Pb4PtS2Se3 (R3m) / PET-OMat-S (machine-learned potential) / elastic constant C11 -371.2 GPa / elastic constant C12 489.6 GPa / elastic constant C13 44.68 GPa / elastic constant C33 67.84 GPa / elastic constant C44 -40.34 GPa
MgAg5Zn2 (I4/mmm) / PET-OMAD-S (machine-learned potential) / elastic constant C11 97.43 GPa / elastic constant C12 97.55 GPa / elastic constant C13 95.07 GPa / elastic constant C33 100.5 GPa / elastic constant C44 58.05 GPa
lanthanum (La) (Im-3m) / PET-OMat-S (machine-learned potential) (remark: doubtful: the cell is unstable against strain in DFT) / elastic constant C11 -26.47 GPa / elastic constant C12 45.77 GPa / elastic constant C44 7.83 GPa; vs experiment: C44 = 10 GPa (bcc, bcc phase, stabilised by temperature)
AuGa4Sb (R-3m) / PET-MAD-S 1.6 (machine-learned potential) / elastic constant C11 73.18 GPa / elastic constant C12 43.04 GPa / elastic constant C13 54.87 GPa / elastic constant C33 118.5 GPa / elastic constant C44 -5.60 GPa